Calculated properties

Measurements on Nd2CuO4 (tetragonal, I4/mmm) find a density of 7.3 g/cm³. GGA-PBEsol predicts that orthorhombic Nd₂CuO₄ in #69 has a density ρ of 7.928 g/cm^3, a mean nearest-neighbor separation of 2.062 Å, an a of 5.244 Å, a unit cell dimension b of 5.253 Å, a lattice parameter c of 12.65 Å and a ⟨d_NN⟩ (Cu site, 4-fold coordination) of 1.856 Å. GGA-PBE predicts that orthorhombic WCrO₆ in #35 has a density ρ of 5.056 g/cm^3, a mean nearest-neighbor separation of 1.718 Å, an a of 10.65 Å, a unit cell dimension b of 10.75 Å, a lattice parameter c of 3.807 Å and a ⟨d_NN⟩ (Cr site, 3-fold coordination) of 1.636 Å. rev-vdW-DF2 gives monoclinic TlGaSeTe in #8 a density ρ of 7.052 g/cm^3, a mean nearest-neighbor separation of 2.614 Å, an a of 11.97 Å, a unit cell dimension b of 4.108 Å, a lattice parameter c of 4.909 Å and a β angle of the conventional unit cell of 110.3 °. GGA-PBEsol predicts that orthorhombic SnC₃O₈ in #65 has a density ρ of 4.276 g/cm^3, a mean nearest-neighbor separation of 1.566 Å, an a of 6.393 Å, a unit cell dimension b of 6.751 Å, a lattice parameter c of 5.088 Å and a ⟨d_NN⟩ (C site, 6-fold coordination) of 1.793 Å. rev-vdW-DF2 predicts that trigonal Hf₄Pb₄C₅Ge₃ in #156 has a density ρ of 9.034 g/cm^3, a mean nearest-neighbor separation of 2.364 Å, an a of 3.767 Å, a lattice parameter c of 27.23 Å and a ⟨d_NN⟩ (Hf site, 4-fold coordination) of 2.401 Å. In the lab, LiV2O4 (Fd-3m) shows a = 8.22 Å (spinel). GGA-PBE gives LiV₂O₄ spinel (started as Imma) a density ρ of 4.063 g/cm^3, a mean nearest-neighbor separation of 1.951 Å, an a of 8.267 Å and a shortest interatomic distance involving V of 1.986 Å. GGA-PBEsol predicts that rhombohedral ScGaO₃ in #155 has a density ρ of 5.058 g/cm^3, a mean nearest-neighbor separation of 1.994 Å, an a of 5.154 Å, a lattice parameter c of 13.93 Å and a ⟨d_NN⟩ (Sc site, 6-fold coordination) of 2.111 Å. GGA-PBEsol predicts that tetragonal Ca₂FeNbO₆ in #123 has a density ρ of 4.655 g/cm^3, a mean nearest-neighbor separation of 2.042 Å, an a of 3.881 Å, a lattice parameter c of 7.695 Å and a ⟨d_NN⟩ (Ca site, 12-fold coordination) of 2.748 Å.